Simulation summary

| Formula | Space group | Case | Method | Remark | Result |
|---|---|---|---|---|---|
| Si–H bond cleavage in SiH(OH)2-H by HF2⁻ in aqueous solution | - | 3 additional explicit water molecules, 1 M etchant, associative mechanism | LC-ωPBE-D3(BJ)/SMD//B3LYP-D4 | this method missed its lab check | reactant-complex free energy at 25 °C, referenced to the free reactants 11.8 kJ mol⁻¹; G(TS1) − G(separated reactants) for Si–F formation at 25 °C 44.8 kJ mol⁻¹; ΔG(INT) vs. separated reactants (adduct, 25 °C) 26.8 kJ mol⁻¹; Gibbs free energy of TS2 (Si–H bond cleavage with H transfer) relative to the separated reactants at 25 °C 60.8 kJ mol⁻¹; Gibbs free energy change from the separated reactants to the product complex at 25 °C -80.3 kJ mol⁻¹ |
| GaN | - | (Ca_Ga–Ca_Ga) defect complex, charge -1, spin 1/2, about Cs symmetry, nucleus: Ga with 4 N at 1.93 to 1.95 Å, 4.66 Å from the atom with the most spin, mean of 2 alike | HSE06 | the isotropic part lacks core polarization | ⁶⁹Ga isotropic hyperfine coupling -2.49 MHz; Ga-69 dipolar hyperfine constant A_dip (A∥ = A_iso + 2A_dip) 2.05 MHz |
| O vacancy holding one H in amorphous In-Ta oxide (In:Ta = 5:1) | - | mean value over the sites | HSE06 (relaxed in HSE06) | a learned potential made the glass; not checked against measurements; in r2SCAN it would probably ionise first at some sites | lowest elementary-step migration energy of metal-bound H to another metal, charge +1 1.18 eV; min. single-hop energy barrier for hydroxyl formation from H bound to metal, charge state +1 1.21 eV |
| aqueous-phase conversion of [Ba(OH)(H2O)7]⁺ to [Ba(OH)2(H2O)6] with release of H⁺ | - | - | PBE0-D3(BJ)/SMD//B3LYP-D4 with 12 explicit outer waters | the same calculation in ωB97M-V/SMD missed its lab check; the method's mean absolute error on like measurements is 2.2 log units | ionisation constant pKa at 25 °C 14.7 |
| surface-fluorinated monoclinic ZrO2(-111) (F coverage: 18.0 atoms/nm²) | - | reaction Zr(HCOO)* + 3 F* → Zr vacancy + ZrF3(HCOO)(g) at a top Zr atom (originally bonded to 6 F; already out on the surface, 6.4 Å from its lattice site), rebuilt surface geometry, in-plane cell area 1.33 nm² | RPBE//r²SCAN+rVV10 | not checked against measurements; includes a rearrangement of the surface; the surface has many rebuilt forms, and lower ones may exist; the surface is metastable, as it has a lower form | desorption energy of the volatile etch product 0.01 eV |
| InGaZnO4 | P2/m | F on O's site next to interstitial F, with its cations ordered, on the O site with 2 Ga + 2 Zn neighbours at a mean 1.99 Å, net spin 1 μB at charge +1 and 0 μB at charge 0 | DD-r²SCAN | from an extrapolated curve; such barriers missed their lab check, and real ones can be far lower | Marcus barrier for electron capture in charge state +1 0.42 eV; classical hole-capture energy barrier from the crossing of the configuration-coordinate curves, initial charge 0 0.00 eV; Marcus barrier for hole capture in charge state 0 0.03 eV |
| V_N near the Si3N4/GaN interface on the polar faces of GaN | - | a-Si3N4/GaN(000-1) N-face, interface 2, 2.2 Å into the a-Si3N4, site bonded to 3 Si | HSE06 | one site in one model; this method missed its lab check | isotropic HFCC (29Si) of the atom with the largest spin population, charge state 0 -575.5 MHz |
| aqueous-phase reaction of NH2O⁻ with SiH(SiH3)(OH)-SiH3 (Si cluster model) that breaks the Si-Si bond | - | 3 additional explicit water molecules, 1 M etchant, associative mechanism | ωB97M-V/SMD//B3LYP-D4 | this method missed its lab check | Gibbs free energy change from the separated reactants to the product complex at 25 °C -111.0 kJ mol⁻¹ |
| amorphous In-Ga-O with In:Ga = 1:2 | - | O atom (bonded to 1 In and 2 Ga; 2.89 Å from the defect) at interstitial H (charge -1; as a hydroxyl; nearest metals Ga at 2.5 Å, In at 2.7 Å, Ga at 3.1 Å, In at 3.2 Å and Ga at 3.2 Å) | LAK on r²SCAN geometries | such values missed their lab check; a learned potential made the glass; the structure isn't a minimum in HSE06; metals trap two of the electrons, and in HSE06 such forms are almost never as stable as charge +1; includes a lasting rearrangement of the glass | ¹⁷O quadrupolar coupling constant C_Q 4.92 MHz |
| bare InP (110) surface | - | reaction Si2H6(g) → SiH3* + SiH3* (dissociative adsorption; SiH3 goes to the In atom and SiH3 to the P atom) at two top atoms that face each other across a trough (bare In and bare P), lateral cell size 1.47 nm² | transition-state theory on HSE06-D3(BJ)//r²SCAN+rVV10 | r2SCAN+rVV10 missed its lab check on barriers | log10 of the reaction rate per free site (s⁻¹) from the gas phase at 1 Torr and 400 °C 0.9; log10 of the reaction rate per free site (s⁻¹) from the gas phase at 1 Torr and 550 °C 1.0; log10 of the reaction rate per free site (s⁻¹) from the gas phase at 1 Torr and 700 °C 1.2; log10(k/s⁻¹) from the adsorbed state at 400 °C 5.5; log10(k/s⁻¹) from the adsorbed state at 550 °C 6.6; log10(k/s⁻¹) from the adsorbed state at 700 °C 7.4 |
| gaseous V(OMe)3 | - | name: trimethoxovanadium | G0W0@ωB97X-D3(BJ)//ωB97X-D3(BJ) | not checked against measurements | binding energy of occupied level 7, counted from the highest, with levels of like energy grouped 11.1 eV; binding energy of occupied level 8, counted from the highest, with levels of like energy grouped 11.2 eV; binding energy of occupied level 9, counted from the highest, with levels of like energy grouped 14.5 eV; binding energy of occupied level 10, counted from the highest, with levels of like energy grouped 15.0 eV; binding energy of occupied level 11, counted from the highest, with levels of like energy grouped 15.1 eV; binding energy of occupied level 12, counted from the highest, with levels of like energy grouped 15.3 eV |
| Ta4N5 | I4/m | Cr_Ta | optB86b-vdW on r²SCAN geometries | not checked against measurements | defect formation energy of dissolved Cr, chemical potentials fixed by bulk Cr and bulk Ta 1.87 eV |
| reaction Ir(EtCp)* → Ir(cyclo[C(CH2CH2)CHCHCHCH])* + H* on Ir(100) | - | - | r²SCAN+rVV10//rev-vdW-DF2 | this method puts whole depositions too far uphill; an adsorbate's ring lies on the surface, and has nearly left its metal | reaction energy E_rxn, non-interacting separate adsorbates -0.65 eV |
| isolated W adatom on 2 ML of pseudomorphic Ru on Cu(111) | - | - | transition-state theory on RPBE | not checked against measurements; the adatom is partly embedded, or the surface buckles under it; probably depends on the cell's size; the added element's arrangement is assumed; the prefactor is assumed, and may be tenfold off | single-path hopping rate in the most favorable direction at 25 °C 1.5e-06 s⁻¹; single-path hopping rate in the most favorable direction at 100 °C 0.010 s⁻¹; single-path hopping rate in the most favorable direction at 250 °C 270 s⁻¹; single-path hopping rate in the most favorable direction at 400 °C 80000 s⁻¹ |
| Si(100)-(2×1) with a monolayer of hydrogen (one H on every dimerized Si) | - | reaction Si-H* + Zr(NMe2)4 → Si-NMe2* + ZrH(NMe2)3 (ligand's swap with surface hydrogen), lateral cell size 1.18 nm² | HSE06-D3(BJ)//r²SCAN+rVV10 with a ωB97M-V cluster correction | not checked against measurements | transition-state energy above the adsorbed reactants 0.66 eV; transition state energy ETS referenced to the non-interacting reactants -0.11 eV; reverse activation energy relative to the adsorbed products 0.78 eV; effective activation barrier E_eff (maximum height of any state above any preceding state, desorption included) 1.20 eV |
| gas-phase dissociative ionization e⁻ + CuCp(NH3) → CuCp + NH3⁺ + 2 e⁻ | - | - | CCSD(T)//ωB97X-D3(BJ) | not checked against measurements | thermochemical threshold Eth(0 K) 11.73 eV |
| Nb | - | Mo_Nb | PBEsol | this method missed its lab check | relaxation volume ΔV_rel -2.6 Å³ |
| amorphous SiO2 with 2.1 OSiMe3 and 2.1 OH per nm² | - | etch step (*O)3Si(OH) + HF(g) + H2O(g) → (*O)3SiF + H2O(g) + H2O(g) (HF replacing OH, with H2O as the proton's relay), at the Si that starts bonded to O at 1.60, O at 1.61, O at 1.62 and O at 1.65 Å, whose 1.62 Å bond breaks, 1.45 nm² cell | HSE06-D3(BJ)//r²SCAN+rVV10 with a CCSD(T) cluster correction | r2SCAN+rVV10 missed its lab check on barriers; one patch of a glass that a learned potential made; one site of one small amorphous model | intrinsic activation barrier (referenced to the adsorbed reactants) 0.97 eV; transition state energy ETS referenced to the free reactants -0.02 eV; reverse activation energy relative to the adsorbed products 1.04 eV; ΔE_overall (maximum of later-state minus earlier-state energy, incl. desorption) 1.05 eV |
| splitting of SiH3SiHSiH3* into SiH3SiH* and SiH3* on the Mo5Si3(110) surface with silicon as the outermost layer | - | - | harmonic transition-state theory on rev-vdW-DF2 | this method missed its lab check on barriers | log10(k1/s⁻¹), forward step, T = 200 °C 8.6; log10(k1/s⁻¹), forward step, T = 300 °C 9.3; log10(k1/s⁻¹), forward step, T = 400 °C 9.8; base-10 logarithm of the per-site reverse rate constant in s⁻¹ at 300 °C and unit coverages 2.0 |
| diffusion of the interstitial H along the coincidence interface of tetragonal MoSi2(110) with β-Si3N4(0001) | - | 3:1 lattice match, 29.9° rotation, strains of 3.1% and 2.8% in Si3N4 | r²SCAN | this method missed its lab check; an idealized interface; some host atoms leave their sites in the lowest form | diffusion barrier along [-111] 1.26 eV; migration barrier in the plane, perpendicular to [-111] 1.26 eV; lowest activation energy for migration along the boundary minus that in the bulk 0.90 eV; migration barrier in the easiest direction minus the bulk's, plus the segregation energy -0.87 eV |
| α-Al2O3 | - | C_Al, -1 charge state, 1 × 10²⁰ defects per cm³, excluding scattering by free carriers, isotropic average | PBEsol (partly with r²SCAN force constants) + T-matrix and Boltzmann transport | the same calculation in r2SCAN missed its lab check on dopants that give free carriers | LTC at room temperature with the defect modelled solely by its mass difference ΔM 35.7 W/m-K |
| the aqueous oxidation of the Ge-Ge bond of Ge(OH)F2-GeH3 (a cluster model of germanium) by H2O2 | - | 3 further explicit waters, etchant at 1 mol/L, multistep oxidation | LC-ωPBE-D3(BJ)/SMD//B3LYP-D4 | this method missed its lab check; in ωB97M-V/SMD it lies below a neighboring minimum, so is no barrier from that side | ΔG of TS2 vs. separated reactants (H transfer, 25 °C) 52.0 kJ mol⁻¹ |
| the reaction TiCpCl3(g) + 11/6 (CH3)2NNH2(g) → TiN(s) + CpH(g) + 11/6 CH3NCH2(g) + 1/6 N2(g) + 3 HCl(g) + 1/2 NH3(g) | - | - | rev-vdW-DF2 | this method missed its lab check, putting depositions too far uphill | reaction energy from total electronic energies 1.64 eV; reaction Gibbs energy at 200 °C with all gaseous species at partial pressures of 1 bar -1.43 eV; reaction Gibbs energy at 300 °C with all gaseous species at partial pressures of 1 bar -1.95 eV; reaction Gibbs energy at 400 °C with all gaseous species at partial pressures of 1 bar -2.47 eV |
| CH3OH adsorbed on the Mo(110) surface precovered with 4.5 × 10^14 N(CH3)2/cm² | - | lateral cell area: 1.12 nm² | rev-vdW-DF2 | this method missed its lab check on clean surfaces | E_ads (negative if bound) -0.30 eV |
| ZrS2-supported HfSSe layer (Se-Hf-S upward) in AbC AcB registry | - | site order bottom to top, uppercase = anion, coherently strained layers | optB86b-vdW | not checked against measurements | VB edge position relative to E_vac on the upper side -5.843 eV; conduction band edge with respect to the vacuum level above the slab -5.352 eV |
| amorphous Ga-Zn-O with Ga:Zn = 2:1 | - | Zn atom (bonded to 5 O; to 4 O without the defect; 3.92 Å from the defect) at an O vacancy with one H 2.0 Å away (charge -1; as H on metal; the missing O was bonded to 2 Ga and 2 Zn; the metals nearest to the vacant site are Ga at 1.5 Å, Zn at 1.6 Å, Ga at 2.0 Å, Zn at 2.7 Å and Zn at 2.8 Å) | r²SCAN | not checked against measurements; a learned potential made the glass; metals trap two of the electrons; without the cell's charged background, about 0.2 eV higher per unit of positive charge; with the core hole its sign may differ | initial-state Zn 1s core-level binding energy shift relative to the Zn average in the defect-free film -0.02 eV; initial-state chemical shift of the Zn 1s XPS binding energy from the same atom's defect-free value -0.27 eV |
| gaseous SnH3Br | - | name: bromotrihydridotin | binary-encounter-Bethe (BEB) theory on G0W0 levels//ωB97X-D3(BJ) | not checked against measurements | total electron impact ionisation cross-section at 12 eV 0.422 Å²; total electron impact ionisation cross-section at 15 eV 2.18 Å²; total electron impact ionisation cross-section at 20 eV 4.83 Å²; total electron impact ionisation cross-section at 30 eV 7.95 Å²; total electron impact ionisation cross-section at 50 eV 9.71 Å²; total electron impact ionisation cross-section at 70 eV 9.63 Å² |
| gaseous Ge(vinyl) | - | name: vinylgermanium | binary-encounter-Bethe (BEB) theory on Hartree-Fock orbitals with an ωB97M-V threshold | this method missed its lab check | maximum total EI cross section 9.18 Å² |
| the intermediate in the aqueous cleavage of the Si-Si bond of SiF3-SiH2BH3⁻ (a cluster model of boron-doped silicon) by OH⁻ | - | 3 further explicit waters, etchant at 1 mol/L, associative path; at this point: adduct | B3LYP-D4/C-PCM | continuum solvation is poor at so high a charge | Si(central)–Si(leaving) bond length 2.348 Å; internuclear separation R(Si–O) of the new bond 1.695 Å; angle of the new bond relative to the bond to the leaving group 123 degrees |
| c-BN | - | vanadium atom occupying a boron lattice site, charge +1, spin 1/2, about D2d symmetry, nucleus: B with 4 N at 1.56 to 1.57 Å, 3.62 Å from the atom with the most spin, mean of 4 alike | PBEsol on HSE06 geometries | not a gapped ground state in this method | isotropic ¹¹B hyperfine coupling constant 0.20 MHz; b(¹¹B) (A∥ = a + 2b) 0.59 MHz; boron-11 quadrupole coupling constant (QCC) -0.11 MHz; integrated spin magnetization in the atom's Voronoi volume 0.000 electrons |
| reaction AlCl3* → AlCl2* + Cl* on Al/Sc-terminated Al3Sc(111) precovered with 2.5 (MeCp) per nm² | - | lateral cell area: 2.03 nm² | harmonic transition-state theory on r²SCAN+rVV10//rev-vdW-DF2 | the same calculation in rev-vdW-DF2 missed its lab check on clean surfaces' barriers; the saddle has no imaginary mode on a rigid slab; the surface itself rearranges; the layer rearranges into a higher form than its reference, and a lower one may exist; may include a further rebuilding of the surface; may be too fast, as any rise to the separated fragments isn't counted | common logarithm of the reaction probability per surface collision from the gas phase at 300 °C, layer blocking not included 0.0 |
| TiO2 | I41/amd | anatase structure, in shear on (010) along [100], other stresses relaxed | r²SCAN | past the first instability in r2SCAN | Cauchy shear stress τ under 38.5% shear deformation 20.8 GPa; Cauchy shear stress τ under 42% shear deformation 20.7 GPa |